Formula	Symmetry	System	Theory	Remark	Result
monoclinic ZrVSe4	Pc	-	HSEsol	-	largest spin moment on one atom 1.748 μB
orthorhombic Ti3VO8	Cmmm	Cmmm starting geometry, form 1	DFT-LDA	-	largest spin moment on one atom 0.780 μB
Ta2ZrTiO8	Pmm2	-	DFT (PBEsol)	-	largest spin moment on one atom 0.631 μB
Mn2SSe	R-3m	+4.5% biaxial strain in the (0001) plane	DFT (PBE)	-	largest spin moment on one atom 4.178 μB; energy relative to the unstrained cell 27.45 meV/atom; mean in-plane stress, positive in tension 5.221 GPa
K2FeO3	Cmcm	-	vdW-DF2	-	largest spin moment on one atom 2.756 μB
monoclinic TaVS5	Pm	external pressure of 1 GPa	DFT (PBE)	doubtful	largest spin moment on one atom 0.244 μB
cubic Mo4AlSe8	F-43m	relaxed from F-43m	SCAN	-	largest spin moment on one atom 0.238 μB
cubic CoFe2O4	Fd-3m	-	r2SCAN meta-GGA	-	largest spin moment on one atom 4.133 μB
tetragonal TiNbO4	I-4m2	-	HSE03	-	largest spin moment on one atom 0.478 μB
tetragonal Ca3Co3Sb4	I-42d	-	DFT (PBE)	-	largest spin moment on one atom 0.940 μB
cubic HgFeAl4Se8	F-43m	-	HSE06 hybrid DFT	-	largest spin moment on one atom 3.526 μB
CdCoCl4	C2/m	+2.4% biaxial strain in the (100) plane, other dimensions held	rev-vdW-DF2	-	largest spin moment on one atom 2.504 μB; energy relative to the unstrained cell 5.728 meV/atom; mean in-plane stress, positive in tension 2.032 GPa